According to HSE06, Ca on Ga's site next to Zr on Ga's site in beta-Ga2O3 (C2/m) (charge +1, spin 1/2, on the Ga site with 6 O at a mean 2.00 Å and the Ga site with 6 O at a mean 2.00 Å, about C1 symmetry, nucleus: Ga with 4 O at 1.80 to 1.91 Å, 1.91 Å from the atom with the most spin) (remark: the isotropic part lacks core polarization) has an isotropic ⁶⁹Ga hyperfine coupling a of -73.2 MHz and an axial ⁶⁹Ga hyperfine coupling b (A∥ = a + 2b) of 1.84 MHz. According to r2SCAN, a Sc substitutional on Ge in argutite (GeO₂) (q = -1) (remark: such values missed their lab check) has an initial-state O 1s binding-energy shift from the perfect crystal (mean over 4 atoms 2.0 Å from the defect's centre, the lower in value of 2 sorts there) of -1.11 eV, an initial-state O 1s binding-energy shift from the perfect crystal (mean over 2 atoms 2.0 Å from the defect's centre, the higher in value of 2 sorts there) of -0.86 eV, an initial-state Ge 2p binding-energy shift from the perfect crystal (mean over 2 atoms 2.9 Å from the defect's centre) of -0.52 eV, an initial-state O 1s binding-energy shift from the perfect crystal (mean over 4 atoms 3.3 Å from the defect's centre) of -0.24 eV and an initial-state Ge 2p binding-energy shift from the perfect crystal (mean over 3 atoms 3.4 Å from the defect's centre) of -0.35 eV.